Crystal; Symmetry; Case; Method; Remark; Result
CdI2-type platinum dioxide; -; (0001) biaxial strain, ε = +1.2%; PBE+D3(BJ); -; "strain energy per atom 4.265 meV per atom; average in-plane stress (tensile positive) 4.954 GPa"
Mn₃OPt; P4̄m2; +1.6% strain applied along the [110] axis; MACE-MPA-0 (machine-learned potential); doubtful; "strain energy per atom 0.679 meV per atom; σ_uniaxial (tensile > 0) 0.857 GPa"
GeO₈SiSn₂; C2; +3% strain applied along the [100] axis; MACE-MPA-0 (machine-learned potential); -; "strain energy per atom 1.311 meV per atom; σ_uniaxial (tensile > 0) 0.798 GPa"
rhombohedral BaTiO3; R3m; -2% uniaxial strain along [0001]; DFT-PBE; -; "strain energy per atom 3.727 meV per atom; σ_uniaxial (tensile > 0) -4.250 GPa"
tin disulfide; I4̄2d; (100) biaxial strain, ε = -4.5%; DFT (LDA); -; "strain energy per atom 17.97 meV per atom; average in-plane stress (tensile positive) -2.651 GPa"
alumina; R3m; (0001) biaxial strain, ε = +1.5%; SevenNet-l3i5 (machine-learned potential); -; "strain energy per atom 6.721 meV per atom; average in-plane stress (tensile positive) 7.470 GPa"
ordered Cd₀.₈₇₅Zn₀.₁₂₅S; P3m1; +1.6% equibiaxial strain in (112̄0), other strain components zero; DFT-PBEsol; doubtful; strain energy per atom 4.766 meV per atom
AlAs₄B₃; P4̄3m; (001) biaxial strain, ε = -4.5%; DFT (LDA); doubtful: it includes the strain energy of another functional's geometry; strain energy per atom 45.99 meV per atom
Co3Cu; I4/mmm; +1.6% biaxial strain in the (110) plane, other dimensions held; PET-OMat-S (machine-learned potential); -; "strain energy per atom 7.396 meV per atom; average in-plane stress (tensile positive) 6.480 GPa"
AgO; P21/c; +1.6% biaxial strain in the (001) plane, other dimensions held; DFT-PBE; -; "strain energy per atom 2.247 meV per atom; average in-plane stress (tensile positive) 1.834 GPa"
ordered In₀.₅Ga₀.₅P; Cm; (001) biaxial strain, ε = -0.5%; PET-OMat-S (machine-learned potential); -; "strain energy per atom 0.429 meV per atom; average in-plane stress (tensile positive) -0.597 GPa"
Au3Ag4In5; Cm; -2.25% biaxial strain in the (010) plane; optB88-vdW; doubtful; strain energy per atom 7.738 meV per atom
rhombohedral perovskite lanthanum aluminate; -; (112̄0) biaxial strain, ε = +1%; PET-OMat-S (machine-learned potential); -; "strain energy per atom 2.183 meV per atom; average in-plane stress (tensile positive) 3.444 GPa"
Co₂Pd; Immm; (001) biaxial strain, ε = -1.5%; DFT-PBEsol; doubtful; strain energy per atom 6.336 meV per atom
ordered Hf₀.₂Zr₀.₈N; C2/m; +4.5% [010]/[100] shear strain; MACE-MPA-0 (machine-learned potential); -; "strain energy per atom 12.55 meV per atom; σ_shear 7.399 GPa"
rock-salt tantalum carbide; Fm3̄m; (110) biaxial strain, ε = +2.25%; DFT-PBEsol; doubtful; strain energy per atom 21.65 meV per atom
ordered Ca₀.₅Sr₀.₅O₂; I422; -1.5% strain applied along the [001] axis; CHGNet 0.3.0 (machine-learned potential); -; "strain energy per atom 1.410 meV per atom; σ_uniaxial (tensile > 0) -2.445 GPa"
β-silicon nitride; P6₃/m; (0001) biaxial strain, ε = -2.4%; DFT-PBEsol; -; "strain energy per atom 20.98 meV per atom; average in-plane stress (tensile positive) -13.63 GPa"
4H-SiC; P63mc; -1.5% biaxial strain in the (10-10) plane, other dimensions held; Vashishta (force field); -; "strain energy per atom 7.814 meV per atom; average in-plane stress (tensile positive) -8.386 GPa"
HfS₂Se₂Ti; -; two-dimensional crystal, +1% equibiaxial in-plane strain; DFT-PBEsol; -; "strain energy per atom 1.655 meV per atom; avg. in-plane σ_2D (tension > 0) 0.843 N/m"
ordered SnS₁.₅Se₀.₅; Imm2; (001) biaxial strain, ε = +1.5%; DFT-r2SCAN; -; "strain energy per atom 2.283 meV per atom; average in-plane stress (tensile positive) 1.013 GPa"
As₄B₂Ba₃; P2₁2₁2₁; +2% equibiaxial strain in (010), other strain components zero; DFT-PBEsol; doubtful; strain energy per atom 4.536 meV per atom
Bi₂In₂Pt; C2/c; (001) biaxial strain, ε = +3.6%; DFT-PBE; -; "strain energy per atom 13.80 meV per atom; average in-plane stress (tensile positive) 1.627 GPa"
SSeSnZn; -; two-dimensional crystal, -1% in-plane uniaxial strain perpendicular to the shortest lattice vector; PET-MAD-S 1.6 (machine-learned potential); doubtful: it relaxed to a cell whose proportions differ from the given one's by over 8%; "strain energy per atom 0.049 meV per atom; uniaxial stress as force per unit width (positive for tension) -0.039 N/m"
Sr2RuSnO6; C2/m; +2% biaxial strain in the (100) plane; MACE-MPA-0 (machine-learned potential); -; "strain energy per atom 8.042 meV per atom; average in-plane stress (tensile positive) 4.736 GPa"
Ba₅In₄S₇Te₄; Imm2; (001) biaxial strain, ε = -1%; MACE-MPA-0+D3(BJ) (machine-learned potential); -; "strain energy per atom 1.372 meV per atom; average in-plane stress (tensile positive) -0.707 GPa"
ordered NbAs₀.₅P₀.₅; Imm2; +1.5% strain applied along the [001] axis; DFT-PBE; -; "strain energy per atom 2.161 meV per atom; σ_uniaxial (tensile > 0) 2.525 GPa"
Fe2TiO5; Cmc21; -1.5% uniaxial strain along [100]; rigid-ion Morse (force field); -; "strain energy per atom 1.867 meV per atom; σ_uniaxial (tensile > 0) -3.630 GPa"
Al₂GaIn₂P₅; Cm; (010) biaxial strain, ε = -3%; DFT-PBE; -; "strain energy per atom 19.66 meV per atom; average in-plane stress (tensile positive) -4.614 GPa"
arsenic; -; two-dimensional crystal, -1% equibiaxial in-plane strain; DFT (LDA); doubtful; strain energy per atom 2.434 meV per atom
ordered Ge₀.₄Si₀.₆; C2/m; (001) biaxial strain, ε = -2%; Tersoff (force field); -; "strain energy per atom 9.148 meV per atom; average in-plane stress (tensile positive) -3.561 GPa"
In2GeSiO7; Cm; +1.5% biaxial strain in the (100) plane, other dimensions held; DFT-PBE; -; "strain energy per atom 5.203 meV per atom; average in-plane stress (tensile positive) 4.191 GPa"